the reaction CH* + O* → OH* + C* on Ir(100) by harmonic transition-state theory on rev-vdW-DF2 (remark: this method missed its lab check on barriers) => log10 of the forward rate constant in site⁻¹ s⁻¹ at 200 °C and unit coverages -2.1, log10 of the forward rate constant in site⁻¹ s⁻¹ at 300 °C and unit coverages 0.5, log10 of the forward rate constant in site⁻¹ s⁻¹ at 400 °C and unit coverages 2.4, log10 of the reverse rate coefficient in s⁻¹ per surface site at 300 °C, for unit coverages of the reacting species 1.2